DFT results

| Crystal | Symmetry | Case | Theory | Remark | Result |
|---|---|---|---|---|---|
| V2Pd2GeSi | Pmc21 | - | AM05 | - | density of states N(E) averaged over approximately EF ± 0.4 eV 0.898 states/eV per atom; near-EF spin polarization 31.62 %; highest spin moment of any atom 0.862 μ_B |
| Zr2MoAu | P4/mmm, no. 123 | - | PBEsol | without LO-TO splitting | top zone-centre optical mode 235 cm⁻¹ |
| TiSn3Se8 | - | nanosheet, on the lattice of ZrSn3Se8 | v2-sregTM | - | density of states N(E) averaged over approximately EF ± 0.2 eV 0.101 states/eV per atom |
| WRu2Co | Pmm2, no. 25 | - | optB88-vdW | - | density of states N(E) averaged over approximately EF ± 0.2 eV 0.838 states/eV per atom |